Computed values

r2SCAN-D4//ωB97X-D3(BJ) gives the CBr2I + Br channel of gas-phase CBr3I dissociation (remark: not checked against measurements) a bond strength (BDE, 0 K) of 2.06 eV. CCSD(T)//ωB97X-D3(BJ) gives the gas-phase dissociation Nb(SH)2 → Nb(SH) + SH (remark: not checked against measurements) a bond strength (BDE, 0 K) of 3.78 eV. CCSD(T)//ωB97X-D3(BJ) predicts that the gas-phase dissociation AlMe2(SiCl3) → AlMe(SiCl3) + CH3 (remark: not checked against measurements) has a bond strength (BDE, 0 K) of 3.49 eV. PBE0-D3(BJ)//ωB97X-D3(BJ) gives the gas-phase dissociation Cu(CNMe) → Cu + CNMe (CNMe: methyl isocyanide) (remark: not checked against measurements) a bond strength (BDE, 0 K) of 0.75 eV. B2GP-PLYP-D3(BJ)//ωB97X-D3(BJ) predicts that the gas-phase dissociation Hacac → CH3C(OH)CHCO + CH3 (parent molecule: acetylacetone (enol)) (remark: not checked against measurements) has a bond strength (BDE, 0 K) of 3.69 eV. ωB97M-V//ωB97X-D3(BJ) gives the gas-phase dissociation HONO → NO2 + H (parent molecule: nitrous acid) (remark: not checked against measurements) a bond strength (BDE, 0 K) of 3.35 eV. ωB97M-V//ωB97X-D3(BJ) predicts that the gas-phase dissociation Nb(OMe)3 → Nb(OMe)2 + OCH3 (remark: not checked against measurements) has a bond strength (BDE, 0 K) of 4.16 eV. B2GP-PLYP-D3(BJ)//ωB97X-D3(BJ) gives the InBr2(C2H4) + Br channel of gas-phase InBr3(C2H4) dissociation (remark: not checked against measurements) a bond strength (BDE, 0 K) of 3.29 eV.